DFT results

compound & space group & case & theory & electronic DOS in a window of about ±0.4 eV centered on the Fermi energy [states/eV per atom] & E − EFM (reference started ferromagnetic) [meV per Fe atom] \\
\hline
tetragonal ZrTa2Fe3 & P4/mmm & spin polarisation off & DFT (PBEsol) & 1.062 & 43.02 \\